Computed values

Task: estimate the rev-vdW-DF2 result for CH$_{3}$CCHCC adsorbed on the Mo(321) surface.
Answer: d$_{min}$(C–Mo), adsorbate C to surface Mo 2.07 Å, longest intra-adsorbate C-C bond length 1.51 Å and adsorbate C–H bond length 1.10 Å